Within MACE-MPA-0 (machine-learned potential), Cr₂Pt₆B (Fm3̄m, no. 225) is found to have a lowest q = 0 optical phonon frequency ν_opt (minus sign if imaginary) of 51.14 cm-1.
The (10-10) surface of LaAgAl4Ge2 (R-3m) (6.1 Å film) was studied in PBEsol (remark: doubtful), where its electronic density of states near the Fermi level (within about 0.2 eV) equals 0.342 states/eV per atom.
Sb substituting for Te in AgCd2AlTe4 (I-42m) (1 in 16) was studied in r2SCAN, where its substitutional energy equals 1.6 eV.
Within r2SCAN, V₂Ru (P3̄m1, no. 164) is found to have an electronic density of states near the Fermi level (within about 0.2 eV) of 0.715 states/eV per atom and an average band velocity magnitude at E_F of 4.342 10⁵ m/s.
Within r²SCAN+SOC, the (11-20) surface of Sc2AuGa3 (P3m1) (6.5 Å film) is found to have a theoretical VBM–CBM gap of 0.0 eV.
the VSnS₄(110) surface (Imma, no. 74) (thickness t = 9.8 Å) was studied in TM (remark: doubtful), where its spin polarization P close to the Fermi level equals 56.40 %.
The (100) surface of YPd2Si (Pnma) (3.6 Å film) was studied in r²SCAN+SOC, where its electronic density of states near the Fermi level (within about 0.2 eV) equals 0.657 states/eV per atom.
Within HSEsol, the Y₈FeGa₂(110) surface (C2/m, no. 12) (thickness t = 9.5 Å) is found to have an electronic density of states near the Fermi level (within about 0.2 eV) of 0.860 states/eV per atom.
Within PBEsol, the half-Heusler MgCuSb(110) surface (thickness t = 10.9 Å) is found to have an electronic density of states near the Fermi level (within about 0.2 eV) of 0.182 states/eV per atom.
The neutral Zr(V) defect (next to 8 Si, 2 Ti and 2 V) in ZrTi₃V₂Si₆ (Pm, no. 6) (24-atom supercell) was studied in PBEsol, where its electronic density of states near the Fermi level (within about 0.4 eV) equals 0.623 states/eV per atom.
Within LDA, the cubic tin(II) telluride(112̄0) surface (thickness t = 4.4 Å) is found to have an ionization potential (IP) of 4.6 eV.
Within HSE12, magnesium hexafluorostannate (MgSnF₆) (R3̄, no. 148) is found to have a theoretical direct band gap of 8.387 eV.
the Y₂V₂O₇(110) surface (C2/m, no. 12) (thickness t = 16.0 Å) was studied in MACE-MPA-0+D3(BJ) (machine-learned potential), where its surface energy per unit area equals 1.1 J/m^2.
LaGaAl₃ (I4mm, no. 107) was studied in PET-OMAD-S (machine-learned potential), where its single-crystal elastic constant C44 equals 13.29 GPa, its isotropic Poisson ratio (VRH) equals 0.382, its polycrystalline P-wave velocity equals 4.392 km/s, its v_t (polycrystal) equals 1.917 km/s and its Θ_D (elastic) equals 237.2 K.
The Sc(Ta) defect in Ti₂TaRu₄Al (R3m, no. 160) (1 of 4 replaced) was studied in HSE06, where its substitutional energy equals 0.5 eV.
the Fe₂Al(100) surface (I4/mmm, no. 139) (thickness t = 7.2 Å) was studied in HSE06, where its magnetic moment per atom equals 1.9 μ_B/atom.